[vdW-DF] Na₃H₂F in I4/mmm: frequency of the lowest Γ-point optical mode (negative values denote imaginary frequencies) = 138.2 cm-1